Simulation summary

Task: estimate the transition-state theory on optB88-vdW//r²SCAN+rVV10 result for the reaction O-H* + Ru(EtCp)2 → O-Ru(EtCp)* + EtCpH (Ru(EtCp)2 = bis(ethylcyclopentadienyl)ruthenium) at a full inhibitor layer of HCOOH (bound by HCOOH + OH* → CHO2* + H2O; 1.4 per nm²), less one molecule per cell, on methylated amorphous SiO2 (a model of SiOCH), with 2.8 Si-CH3 and 1.4 OH per nm² (1.45 nm² cell, gas at 10 Pa) (remark: not checked against measurements; one patch of a glass that a learned potential made; the slab may have a lower form; with estimated vibrations).
Answer: Arrhenius parameter Ea for the rate constant from the adsorbed state at 250 °C 2.19 eV, log k (base 10, k in s⁻¹) for the surface reaction from the adsorbed state at 250 °C -7.9, log kb (base 10, backward reaction, s⁻¹) at 250 °C 7.5, Arrhenius activation energy for product desorption into the gas phase at 250 °C 1.35 eV, log10 of the first-order rate constant for desorption of the gaseous product in s⁻¹ at 250 °C 6.3 and lg of the reactive collision probability at the surface at 250 °C -20.1

Q: What does binary-encounter-Bethe (BEB) theory on Hartree-Fock orbitals with an ωB97M-V threshold give for gaseous SiHF (name: fluorosilylene) (remark: not checked against measurements)?
A: The electron energy at the peak of the ionisation cross section is 72 eV.

Task: estimate the r2SCAN result for silver at the indium position (Ag_In) in bixbyite indium oxide (Ia-3, no. 206) (charge 0, on the In site with 6 O at 2.13 to 2.23 Å, atom: In with 6 O at 2.06 to 2.25 Å, 3.9 Å from the defect).
Answer: ground-state partial charge on indium from Bader analysis 1.93 e and shift in the QTAIM atomic charge of In from its value in the defect-free crystal 0.00 e

Q: What does ωB97X-D3(BJ) give for the reactant complex of the gas-phase reaction Si(CH3)3(N(CH3)2) + SiF(OH)(OSiH3)2 → Si(CH3)3(OSiF(OSiH3)2) + HN(CH3)2 (singlet; second reactant: a molecular model of a silanol beside a fluoride; surface modeled: silica)?
A: The Si–N distance (bond broken in the reaction) is 1.77 Å, the Mayer bond order for the silicon–nitrogen bond that undergoes cleavage in the reaction is 0.93, the H–O distance (bond broken in the reaction) is 1.01 Å, the Mayer bond order for the hydrogen–oxygen bond that undergoes cleavage in the reaction is 0.83, the Si-O internuclear distance for the bond formed in going from reactants to products is 3.55 Å and the Mayer bond order (MBO) of the Si–O bond created during the reaction is 0.03.

Q: What does r²SCAN+rVV10 give for lutetium- and tantalum-codoped HfO2, space group Pbcn (No. 60), cation-site fractions 12.5% Lu and 12.5% Ta (zero external stress, random alloy modelled by one Hf24Lu4Ta4O64 SQS) (remark: not checked against measurements)?
A: The shortest pseudocubic lattice parameter is 4.907 Å, the intermediate pseudocubic lattice parameter is 5.212 Å and the longest cell edge in the pseudocubic setting is 5.720 Å.

Q: What does HSE06 give for migration of the potassium interstitial in monoclinic hafnium oxide (P21/c, no. 14) (path: the lowest for long-range travel along one line, charge +1) (remark: not checked against measurements)?
A: The barrier height for migration is 2.24 eV.

Task: estimate the G0W0 from r²SCAN + r²SCAN+rVV10 relaxation energies result for interstitial arsenic (As_i) in h-boron nitride (remark: a lower state may be missing; a charge may not be stable; an unsure finite-size correction; the host's gap may be too narrow; not converged with the cell's size; not checked against measurements).
Answer: ε(3+/2+) − Ev 0.38 eV

Task: estimate the r²SCAN + T-matrix and Boltzmann transport result for hafnium at the indium position (Hf_In) in zinc-blende indium phosphide (F-43m, no. 216) (1E20 defects/cc, defect charge +1, free-carrier scattering off) (remark: this method missed its lab check on dopants that give free carriers; the defect's scattering is probably a little low).
Answer: lattice thermal conductivity at room temperature with a boundary scattering length of 20 nm 4.27 W/m-K, lattice thermal conductivity at room temperature with a boundary scattering length of 100 nm 10.1 W/m-K and lattice thermal conductivity at room temperature with a boundary scattering length of 1000 nm 20.0 W/m-K

Task: estimate the r2SCAN result for a single N2 molecule in an interstitial position in low-density (4.75 g/cm³) amorphous InGaZnO4 (charge 0, as an N2 molecule, with N bonded to no metal, and N bonded to Zn at 2.39 Å) (remark: a learned potential made the glass).
Answer: N–N bond length 1.092 Å, highest local vibrational mode frequency of the defect (harmonic, frozen host) 2428 cm-1 and average partial charge of that nitrogen from Bader analysis 0.00 e

Task: estimate the harmonic transition-state theory on optB88-vdW//rev-vdW-DF2 result for dissociation of adsorbed SiCl2I2 into SiCl2I* and I* on Si-terminated t-MoSi2(112) (tetragonal) (remark: the same calculation in rev-vdW-DF2 missed its lab check on barriers).
Answer: base-10 logarithm of the per-site reverse rate constant in s⁻¹ at 300 °C and unit coverages 1.0 and log10 of the reactive sticking coefficient at 300 °C 0.0

Task: estimate the r²SCAN+rVV10 result for SrTiO3 (perovskite, 4 f.u. cell, 3 Ba in place of Sr) (lowest arrangement found, (001) film at -1% biaxial strain, space group Pm) (remark: not checked against measurements; functionals give different space groups; for one orientation of the dopants).
Answer: fractional contribution of oxygen to the valence band edge 0.99 and normalised weight w_Ti at the conduction band edge 0.95

Q: What does harmonic transition-state theory on r²SCAN+rVV10//rev-vdW-DF2 give for the reaction Al(N(CH3)2)2Cl* → Al(N(CH3)2)Cl* + N(CH3)2* on Al/Ni-terminated NiAl(110) (remark: the same calculation in rev-vdW-DF2 missed its lab check on barriers; close to its periodic image, so may depend on the cell's size)?
A: The base-10 logarithm of the forward reaction rate constant in s⁻¹ at 200 °C is 4.9, the base-10 logarithm of the forward reaction rate constant in s⁻¹ at 300 °C is 6.4, the base-10 logarithm of the forward reaction rate constant in s⁻¹ at 400 °C is 7.5, the base-10 logarithm of the per-site reverse rate constant in s⁻¹ at 300 °C and unit coverages is 10.2 and the log10 of the reactive sticking coefficient at 300 °C is 0.0.

Q: What does PBEsol + non-self-consistent spin-orbit coupling on rescaled r²SCAN geometries give for a free-standing 1.94 nm thick (100) film of RuAl (Pm-3m) (13 atomic layers, both faces Al-terminated)?
A: The DOS at EF is 0.624 states/(eV atom).

Task: estimate the LAK + Landauer transport result for S at the Σ19 (331)[1-10] symmetric tilt grain boundary in fcc Cu (interstitial occupancy, solute areal density of 0.9×10¹⁴ cm⁻²) (remark: the same calculation in r2SCAN missed its lab check on pure metals' clean boundaries; may not be converged).
Answer: impurity-induced excess boundary resistance (resistance × area) 0.096 fΩ m², areal resistance 0.360 fΩ m², average reflection probability R 29.3 % and ballistic Landauer conductance per unit area 0.8146 ×10¹⁵ S/m²

Q: What does HSE06 give for Al in place of Ta in a stack of (001) monoclinic HfO2 between (001) TaC electrodes (at interface 1, in the electrode monolayer next to the oxide, with 5 C–defect and 1 O–defect bonds, 7.5×10¹³ cm⁻²) (remark: one site in one model; includes another atom's leaving its site; a hybrid's energy for a metal is a doubtful reference; not checked against measurements)?
A: The formation energy at the electrode's Fermi level (against fcc Al and bcc Ta) is 1.88 eV.

Q: What does HSE06 give for a magnesium–oxygen divacancy (V_Mg–V_O) in periclase (magnesium oxide) (charge -1, spin 1/2, about C4v symmetry, nucleus: Mg with 5 O at 2.02 to 2.14 Å, 3.12 Å from the atom with the most spin, mean of 4 alike) (remark: the isotropic part lacks core polarization)?
A: The ²⁵Mg isotropic hyperfine coupling constant is -14.9 MHz and the b(²⁵Mg) = (A∥ − a)/2 is -1.51 MHz.

Task: estimate the unimolecular rate theory on ωB97M(2)//PBE0-D3(BJ) result for gaseous BF3 (10 Pa in 100 Pa of N2) (remark: the same calculation in ωB97M-V missed its lab check on main-group rates).
Answer: log10 of the upper limit to the total single-step unimolecular decomposition rate in s⁻¹ at 100 °C -84.4, log10 of the upper limit to the total single-step unimolecular decomposition rate in s⁻¹ at 200 °C -63.8, log10 of the upper limit to the total single-step unimolecular decomposition rate in s⁻¹ at 300 °C -50.4 and log10 of the upper limit to the total single-step unimolecular decomposition rate in s⁻¹ at 400 °C -41.0

Task: estimate the r²SCAN+rVV10 on rescaled r²SCAN geometries result for the bound P–vacancy pair, with the vacancy on the Si site, in titanium disilicide (Fddd, no. 70) (P coordinated by 5 Ti and 9 Si, vacancy formation energy included, P from PH3 releasing H2, removed Si referenced to elemental Si) (remark: not checked against measurements).
Answer: solution energy without ZPE correction -0.65 eV and ΔE_sol (with r2SCAN ZPE correction) -0.84 eV

Q: What does PBE0-D3(BJ) give for the gas-phase reaction [In(NCO)3]2 → 2 In(NCO)3 (remark: not checked against measurements)?
A: The Δ_dissH(298 K) is 167.1 kJ/mol and the molar reaction entropy Δ_rS_m at 298 K and 1 bar is 176 J/(mol K).

Q: What does harmonic transition-state theory on RPBE//rev-vdW-DF2 give for the splitting of surface-bound BH2N(C(CH3)(NCH3))(CH3) into surface-bound BHN(C(CH3)(NCH3))(CH3) and one hydrogen adatom on the (10-15) face of ruthenium?
A: The base-10 logarithm of the forward reaction rate constant in s⁻¹ at 200 °C is 12.2, the base-10 logarithm of the forward reaction rate constant in s⁻¹ at 300 °C is 12.4, the base-10 logarithm of the forward reaction rate constant in s⁻¹ at 400 °C is 12.5 and the log10 of the reactive sticking coefficient at 300 °C is 0.0.

Task: estimate the r²SCAN+rVV10 result for a free-standing (112) film of 6 cation layers cut from anatase (I41/amd) TiO2 (in-plane lattice relaxed, with areas as cut, bare) (remark: not checked against measurements).
Answer: average nearest-neighbour bond length in cation plane 1 counted inwards from the surface (mean of upper and lower faces) 1.856 Å, average nearest-neighbour bond length in cation plane 2 counted inwards from the surface (mean of upper and lower faces) 1.941 Å and average nearest-neighbour bond length in cation plane 3 counted inwards from the surface (mean of upper and lower faces) 1.946 Å

Q: What does LDA give for cubic (B1) AlN with 4.17% cation-site Ca and 4.17% anion-site O substitution (zero external stress, random alloy modelled by one Al46Ca2N46O2 SQS) (remark: the same calculation in r2SCAN+rVV10 missed its lab check)?
A: The energy relative to the wurtzite phase is 208.9 meV per formula unit.

Q: What does ωB97M-V/C-PCM//B3LYP-D4 with no outer waters give for the complex formation equilibrium CH5N + [Zn(H2O)6]²⁺ ⇌ [Zn(CH5N)(H2O)5]²⁺ + H2O in aqueous medium (ligand, in any protonation state: methylamine) (remark: the same calculation in ωB97M-V/SMD missed its lab check)?
A: The log₁₀ K_bind (25 °C) is 4.3.

Q: What does r²SCAN-D4//ωB97X-D3(BJ) give for gaseous InOCl (name: chlorooxoindium) (remark: not checked against measurements)?
A: The vertical ionisation energy (VIE) is 9.63 eV, the adiabatic ionization potential is 9.41 eV, the electron affinity (vertical) is 1.04 eV, the adiabatic electron affinity (AEA) is 2.17 eV and the vertical photodetachment energy of the anion is 3.13 eV.

Task: estimate the r²SCAN ΔSCF on r²SCAN+rVV10 geometries result for a Si atom (bonded to O and 3 C) of intact adsorbed SiMe3(OMe) on clean Rh(111) (θ = 1.01 nm⁻²) (remark: not checked against measurements; the hole is probably overscreened in this small cell).
Answer: core-level Si 2p3/2 binding-energy shift (relative to Si bonded to O and 3 C in gaseous SiMe3(OMe), after adding the adsorbate-free surface's work function) -0.07 eV and final-state (screening) part of the Si 2p3/2 shift (relative to Si bonded to O and 3 C in gaseous SiMe3(OMe), after adding the adsorbate-free surface's work function) -1.73 eV

Task: estimate the HSE06 result for the O site occupied by F in a stack of amorphous Al2O3 between two W(110) contacts with an extra 6.2 O per nm² (N = 8.8×10¹³ cm⁻², a-Al2O3 site coordinated to 3 Al, 8.6 Å from the electrode's outermost plane at interface 1) (remark: one site in one model).
Answer: equilibrium defect charge state at the electrode's Fermi level 1 e and F–Al bond length, the shortest bond of the F atom 1.78 Å

Task: estimate the r2SCAN result for Ga-doped wurtzite Al0.67Sc0.33N with Ga on 16.7% of cation sites (unstressed, one Al24Sc16Ga8N48 SQS, +P to −P along the lowest unconstrained path located, 48 f.u. switched) (remark: not checked against measurements).
Answer: barrier height for polarization switching 67.9 meV per formula unit

Task: estimate the PBEsol result for the band of the Ge-H stretch of GeH2 bonded to two Si (the lower in wavenumber of 2 such; one mode per cell) at the reacting site before the step H* + H* → H2(g) (with one atom from each of two neighbouring top atoms that aren't dimerised (SiH-H and GeH-H); each site atom also has an outer H) on H/Si(001)-(2×1) (A_cell = 2.4 nm²) (remark: not checked against measurements).
Answer: surface-normal component of the infrared intensity per cell 7.1 km/mol

Task: estimate the ωB97M-V/SMD//B3LYP-D4 result for the breaking of the Si-Si dimer bond of Si(OH)-Si by HF2⁻ in aqueous solution (silicon modeled as a nine-atom Si(100) cage, terminated with H) (extra explicit waters: 3, etchant: 1 M, mechanism: associative) (remark: this method missed its lab check).
Answer: ΔG of the product complex vs. separated reactants (25 °C) -78.6 kJ/mol

Task: estimate the r²SCAN-D4/SMD//B3LYP-D4 result for Si–N bond cleavage in the silicon nitride cluster model Si(NH2)3-NHSiH3 by HF with acetic acid in aqueous solution (associative reaction path, 1 M etchant as a preformed complex, 3 added explicit waters) (remark: this method missed its lab check; the change with temperature is unreliable; probably overstates the barrier, as another protonated group would leave first; ωB97M-V's Si-N barriers are far below those from measured etch rates).
Answer: per-bond log10 TST rate (rate in s⁻¹) for 1 M preassociated etchant at T = 80 °C 8.3

Q: What does rev-vdW-DF2 give for the dissociation of adsorbed Mo(NH)F2 into adsorbed MoNF2 and H on Mo/N-terminated β-Mo2N(001) (remark: this method puts whole depositions too far uphill)?
A: The ΔE_rxn (species adsorbed separately) is 0.07 eV.

Q: What does LAK on r²SCAN geometries give for F-43m SiGe containing 3.7×10²⁰ cm⁻³ of In_Si defects (1.56% of Si sites) (long-range-ordered alloy, regularly spaced neutral dopants, constrained to the pristine r2SCAN cell, no SO coupling) (remark: not checked against measurements)?
A: The εv − εF is 0.172 eV and the conduction band edge energy measured from the Fermi level is 1.177 eV.